polar orthorhombic (Pca21) HfO2 with La on 12.5% of the cation sites and Ta on 12.5% of the cation sites, stress-free, one quasi-random Hf24La4Ta4O64 cell, uniform polarization reversal with the polar and spacer layers swapping roles by r²SCAN+rVV10 (remark: not checked against measurements; the polar phase is strongly distorted) => polarization switching barrier 26.2 meV per formula unit, energy of the switched state relative to the initial state, with the dopant sites unchanged -16.2 meV per formula unit, half of the polarisation reversal 2P_s along the c-axis 40.4 μC/cm2
PH₂ adspecies on the Si-terminated (011) surface of IrSi (cell axes b < a < c) by optB88-vdW//rev-vdW-DF2 (remark: the same calculation in rev-vdW-DF2 missed its lab check) => formation energy relative to PH₃(g) and H₂(g) -1.41 eV
P6_3mc GaN with a substitutional S_N concentration of 6.1×10²⁰ cm⁻³ (1.39% of N sites), regular array of uncharged dopant atoms, r2SCAN-optimized cell of the undoped host, site point group 3m by r2SCAN meta-GGA (remark: not checked against measurements) => mean nearest-neighbour distance of sulfur 2.256 Å, d_min(S–NN) 2.251 Å, length of the longest bond between sulfur and its nearest neighbours 2.270 Å, S offset from the regular lattice position 0.02 Å, average bond length of the replaced host atom before doping 1.948 Å
clean Mo(110), reaction Ru(tmm)(CO)3 → C7H5O3Ru* + H* (by C-H scission; Ru(tmm)(CO)3 = tricarbonyl(trimethylenemethane)ruthenium) at a full inhibitor layer of acetic acid (bound by AcOH → C2H3O* + O* + ½ H2; 3.9 per nm²), 1.54 nm² supercell by r²SCAN+rVV10 (remark: not checked against measurements; an unconfirmed saddle; the inhibitors move aside, over an unknown barrier) => ETS relative to the separated reactants 0.10 eV, activation barrier relative to the adsorbed state 0.62 eV, shift of the transition-state energy by the inhibitor, inhibited less uninhibited surface, each at its best site 5.29 eV
gas-phase dissociation VMe4 → VMe3 + CH3 by CCSD(T)//ωB97X-D3(BJ) (remark: not checked against measurements; some of this molecule's thresholds have a large triples correction) => BDE at 0 K 2.42 eV
gas-phase reaction ZrF(NMe2)3 → ZrF(NMe2)2 + NMe2 by a collision-limit estimate on ωB97M-V//PBE0-D3(BJ) (remark: not checked against measurements) => upper-bound log10 k(p→∞) at 200 °C, with k in s⁻¹ -20.9, upper-bound log10 k(p→∞) at 300 °C, with k in s⁻¹ -13.8, upper-bound log10 k(p→∞) at 400 °C, with k in s⁻¹ -8.8
AlH(CH₃)₂F adsorbed on the Al-terminated Al₃Ti(110) surface by rev-vdW-DF2 (remark: this method missed its lab check) => E_form using solid Al and CH₄, HF and H₂ gases as references -1.53 eV
CuAl2 (space group I4/mcm), S trapped at a vacancy of Cu, S next to 5 Al and 1 Cu, one Al atom moved from its own site to a site of Cu, including the vacancy's formation, S taken from H2S with release of H2, removed Cu referred to the pure element by RPBE on rescaled r²SCAN geometries (remark: not checked against measurements) => heat of solution without zero-point correction 1.28 eV, E_sol incl. r2SCAN ZPE 1.19 eV
gas-phase reaction Si(CH3)3(OCH3) + Si(NH2)(OSiH3)3 → Si(CH3)3(NH2) + Si(OCH3)(OSiH3)3, second reactant: a molecular model of an amino group on oxide; surface modeled: silicon oxynitride by CCSD(T)//ωB97X-D3(BJ) (remark: not checked against measurements) => ΔH of reaction at 298 K 0.5 kJ mol⁻¹
orthorhombic LuSn₂ (space group Cmcm), geometry optimized at the r²SCAN level, axis convention c < a < b by r²SCAN + spin-orbit coupling => ballistic conductance per unit area across the (001) plane 0.574 ×10¹⁵ S/m², ballistic conductance per unit area across the (100) plane 0.486 ×10¹⁵ S/m², ballistic conductance per unit area across the (010) plane 0.411 ×10¹⁵ S/m², ballistic conductance per unit area across the (110) plane 0.481 ×10¹⁵ S/m², ballistic conductance per unit area across the (101) plane 0.517 ×10¹⁵ S/m², ballistic conductance per unit area across the (011) plane 0.574 ×10¹⁵ S/m²
gas-phase reaction Rh(EtCp)(chd) → Rh(cyclo[CH2CHCHCHCHCH])(EtCp) + H, chd: 1,3-cyclohexadiene by RPBE//PBE0-D3(BJ) (remark: not checked against measurements) => molar reaction enthalpy at 298 K 312.3 kJ mol⁻¹
transition state of the gas-phase reaction Si(CH3)3(N(CH3)2) + SiF(OSiH3)3 → SiF(CH3)3 + Si(OSiH3)3(N(CH3)2), singlet path; second reactant: a molecular model of a fluoride; surface modeled: silica by ωB97X-D3(BJ) => magnitude of ν_imag 106 cm-1, Hirshfeld group charge Q of the atoms originating from the first reactant 0.17 e
cyclo-[CH(SiI₃)CHCHCHCH] on Si-terminated NbSi₂(101̄2) by detailed balance with unit sticking on r²SCAN+rVV10//rev-vdW-DF2 (remark: the same calculation in rev-vdW-DF2 missed its lab check on binding energies) => common logarithm of the desorption rate coefficient k_des in s⁻¹ at 200 °C 2.3, common logarithm of the desorption rate coefficient k_des in s⁻¹ at 300 °C 5.4, common logarithm of the desorption rate coefficient k_des in s⁻¹ at 400 °C 7.5
(110)-oriented silicon terminated with one hydrogen per topmost surface atom, reaction Si-H* + GeH4 → Si-GeH3* + H2, 1.25 nm² supercell by r²SCAN+rVV10 (remark: not checked against measurements) => reaction energy (from the separated reactants to the separated products, with the product in its lowest form found) -0.21 eV
TiN(111) having a complete layer of O at the next N positions with H on one O in three, as against amorphous SiO₂ with 4.1 OH/nm², initial uptake of HfCl4 after the inhibitor acetic acid (100 Pa; a layer with a one-molecule gap in each cell wherever it stays), precursor pressure at the surface 10 Pa by transition-state theory on r²SCAN+rVV10 (no better than guessing on published processes) (remark: this method missed its lab check on sticking probabilities; first steps on ideal surfaces, not a film's selectivity; one patch of a glass that a learned potential made; the slab has a lower form; this approach missed its lab check on selectivity; uptake on SiO2 may be too low; uptake on oxidised TiN is rough) => log₁₀ of the uptake selectivity ratio, oxidized TiN over SiO₂, at 150 °C 0.0, log₁₀ of the uptake selectivity ratio, oxidized TiN over SiO₂, at 250 °C 0.2
amorphous SiO₂ with 4.1 OH per 100 Å² of surface, reaction PH3 → PH2* + H* (with the H going to the surface's O, opening one of the surface's Si-O bonds), 1.45 nm² supercell by r²SCAN+rVV10 (remark: not checked against measurements; one patch of a glass that a learned potential made; the slab has a lower form) => reaction energy from the separated reactants to the adsorbed products 0.66 eV